PtS<sub>4</sub>Zr (P2/m) by PET-OMAD-S+D3(BJ) (machine-learned potential) -> bulk modulus 53 GPa
Mn<sub>2</sub>O<sub>9</sub>Sr<sub>3</sub>V (R-3m) by PBE+U -> net moment 0.47 μB/atom
AuCuSn<sub>2</sub> (P-6m2), ε<sub>biax</sub> = +1.6% in the (0001) plane, all other strains zero by DFT-PBE -> mean distance to the nearest neighbour 2.706 Å, shortest distance from Cu to its first shell of neighbours 2.482 Å, longest distance from Cu to its first shell of neighbours 2.816 Å
ilmenite sodium bismuthate(V) by HSE06@PBE -> theoretical band gap 2.40 eV; vs experiment: band gap = 2.53 eV